1. Mg3H2Cl4 in No. 139: MACE-MPA-0 (machine-learned potential) Voigt–Reuss–Hill shear modulus 14.93 GPa, E_VRH 37.27 GPa, C11 47.81 GPa, C12 19.87 GPa, C13 2.90 GPa, C33 75.76 GPa
2. hafnium zirconate(100) slab in No. 119, slab thickness = 4.0 Å: HSE06@PBE calculated min. direct gap 6.600 eV
3. TiNb2MnP2 in Pmn21: GGA-PBEsol formation enthalpy -0.98 eV atom⁻¹
4. Ba2TiSnO6 in No. 225, neutral Sn vacancy defect (v(Sn)), 40-atom supercell: r²SCAN+D3(BJ)-ATM (remark: doubtful: the moment doesn't fit the electron count, so bands are partly filled on this k-mesh) cell spin magnetic moment 3.333 Bohr magnetons, largest on-site spin moment 0.407 Bohr magnetons
5. Ca2AsCl in No. 156: HSE06@PBE calculated band gap 2.35 eV
6. D019 Mg3Cd(0001) slab, slab thickness = 7.6 Å: PET-OMat-S (machine-learned potential) surface energy γ 0.53 J/m²
7. Sn2SiGeO8 in No. 71, neutral O vacancy defect (v(O)) (next to 1 Ge and 2 Sn), 24-atom cell, chemical potentials of the pure elements: SevenNet-l3i5 (machine-learned potential) defect formation enthalpy ΔH_f 3.96 eV
8. Ge4STe3 in No. 6: rVV10 ρ 5.231 g/cm³, mean NN distance 2.740 Å, a-axis lattice constant 4.417 Å, lattice constant b 4.179 Å, unit cell dimension c 12.18 Å, lattice parameter β (conventional cell) 94.85 deg
9. zinc-blende GaBi in F-43m, neutral O interstitial, 32-atom cell, Ga-rich: MACE-MPA-0 (machine-learned potential) defect formation enthalpy ΔH_f -1.31 eV
10. CrSiTe3 in R-3, sheet, 3 layers: r²SCAN+rVV10 ionization potential 5.27 eV
11. W3Ge2Si4(010) slab in No. 12, slab thickness = 4.6 Å: LDA DOS within ~0.2 eV of E_F 0.611 states/eV per atom
12. SrMg2 in P63/mmc, neutral Sr vacancy, 36-atom cell, Mg-rich: MACE-MPA-0 (machine-learned potential) defect formation enthalpy ΔH_f 1.15 eV
13. stannic sulfide(110) slab in No. 122, slab thickness = 8.7 Å: HSE06@PBE electron affinity 4.74 eV; vs experiment: SnS2 (P-3m1): electron affinity 4.24 eV
14. CdZnTe2 in No. 160, Mn substitutional on Zn (Mn(Zn)), 25% Mn doping: WC cell spin magnetic moment 5 Bohr magnetons, largest on-site spin moment 4.244 Bohr magnetons
15. SrCdF4 in R-3m, (11-20) surface, 7.9 Å film: LDA electron affinity 3.09 eV
16. Si3C in P3m1, neutral Si vacancy (site 8 of 9), 36-atom cell, C-rich: GGA-PBEsol defect formation enthalpy ΔH_f -0.79 eV
17. Al4P3As in No. 6, neutral P vacancy defect (v(P)) (site 1 of 3), 32-atom supercell: GGA-PBEsol (remark: doubtful: the moment doesn't fit the electron count, so bands are partly filled on this k-mesh) cell spin magnetic moment 0.850 Bohr magnetons, largest on-site spin moment 0.060 Bohr magnetons
18. hcp Y in P63/mmc, (10-11) surface, 5.4 Å film: vdW-DF-C09 surface energy γ 1.28 J/m²
19. SrSnS3 in Pnma, (010) surface, 7.7 Å film: HSE06@PBE calculated min. direct gap 1.925 eV
20. MoRu in Pm-3m, (110) surface, 13.2 Å film: GGA-PBEsol E_vac − E_F 4.81 eV
21. Ag2ClBr in No. 166, neutral Br vacancy defect (v(Br)), biaxial ε_∥ = -1.5% in (0001) ({111} in cubic indices), 28 atoms/cell, μ_i from the pure elements: PET-OMAD-S (machine-learned potential) defect formation enthalpy ΔH_f 2.31 eV
22. wurtzite ZnO in P63mc, (10-10) surface, 11.4 Å film: PW91 (remark: doubtful: it includes the strain energy of another functional's geometry) surface energy γ 0.86 J/m²
23. RuRh(100) slab in No. 5, slab thickness = 12.6 Å: PET-OMAD-S (machine-learned potential) surface energy γ 3.00 J/m²
24. tungsten mononitride(10-10) slab in No. 194, slab thickness = 7.3 Å: GGA-PBEsol surface energy γ 2.35 J/m²